We ran r2SCAN on HSE06 geometries on O_i–H_i in β-N4Si3 (charge 0, spin 1/2, about C1 symmetry, nucleus: N with 3 Si at 1.74 Å, 2.53 Å from the atom with the most spin) (remark: this charge is never the stable one; in a test radical the isotropic part was over 25% off the all-electron value) and found that its ¹⁴N Fermi contact hyperfine constant is 4.16 MHz and its ¹⁴N anisotropic hyperfine constant b (A∥ = a + 2b) is 3.62 MHz.
When interstitial F next to interstitial H in wurtzite GaN (P63mc) (charge +1, spin 1/2, about C1 symmetry, nucleus: N with 1 H at 1.02 Å and 2 Ga at 1.89 to 1.90 Å, with the most spin) is calculated with PBEsol on HSE06 geometries (remark: a lower, rearranged state exists), the ¹⁴N Fermi contact hyperfine constant is 24.6 MHz, the ¹⁴N anisotropic hyperfine constant b (A∥ = a + 2b) is 35.6 MHz, the ¹⁴N nuclear quadrupole coupling constant is 2.27 MHz and the net unpaired spin inside the atomic Voronoi polyhedron is 0.636 electrons.
When a V_Al center in w-AlN (charge -1, spin 1, about Cs symmetry, nucleus: N with 3 Al at 1.79 to 1.82 Å, 3.37 Å from the atom with the most spin, mean of 2 alike) is calculated with DD-PBE0 on HSE06 geometries, the ¹⁴N Fermi contact hyperfine constant is 4.33 MHz, the ¹⁴N anisotropic hyperfine constant b (A∥ = a + 2b) is 2.57 MHz and the net unpaired spin inside the atomic Voronoi polyhedron is 0.107 electrons.
When O on N's site in BN (F-43m) (charge 0, spin 1/2, about Td symmetry, nucleus: N with 4 B at 1.56 Å, 2.92 Å from the atom with the most spin, mean of 24 alike) is calculated with DD-PBE0 on HSE06 geometries (remark: this charge is never the stable one; may not be the lowest state of this charge; not fully relaxed; the cell is far too small for this state), the ¹⁴N Fermi contact hyperfine constant is 1.63 MHz, the ¹⁴N anisotropic hyperfine constant b (A∥ = a + 2b) is -0.04 MHz, the ¹⁴N nuclear quadrupole coupling constant is 0.05 MHz and the net unpaired spin inside the atomic Voronoi polyhedron is 0.002 electrons.